DFT results

Task: estimate the HSE06 result for lithium ozonide (space group Imm2).
Answer: calculated band gap 3.2 eV

Q: What does r²SCAN give for Fe$_{4}$VTi$_{3}$Sb$_{4}$ (space group Pm)?
A: The volume is 17 Å³ per atom.

Q: What does PBEsol give for PtTaAs (space group Pnma)?
A: The net magnetic moment is 0.0 μB per atom.

Task: estimate the r2SCAN+rVV10 result for TeSe$_{2}$ (201) (space group C2).
Answer: surface energy 0.3 J/m²

Q: What does r2SCAN+rVV10 give for Eu$_{2}$Cs$_{3}$Cl$_{9}$ (10-13) (space group P-3m1)?
A: The surface energy is 0.2 J/m².

Q: What does r²SCAN give for Bi3ScO6 (space group R-3)?
A: The net magnetic moment is 0.0 μB per atom.

Task: estimate the r2SCAN+rVV10 result for Zr$_{2}$S$_{5}$ (space group R-3m).
Answer: formation energy -1.5 eV per atom

Task: estimate the HSE06 result for BeB$_{2}$O$_{4}$ (space group P2$_{1}$/m).
Answer: calculated band gap 9.5 eV

Q: What does r²SCAN give for Ba2PdHfO6 (space group Fm-3m)?
A: The formation energy is -2.6 eV per atom.

Task: estimate the HSE06 result for lithium nitridoferrate(III) (space group Ia-3).
Answer: calculated least direct gap 2.67 eV, density 3.19 g/cm³ and energy above competing phases -106 meV/atom

Q: What does r²SCAN give for Zn3HfO5 (space group Pca21)?
A: The volume is 11 Å³ per atom.

Task: estimate the r²SCAN result for FeZn$_{2}$LiS$_{4}$ (space group Pmc2$_{1}$).
Answer: volume 20 Å³ per atom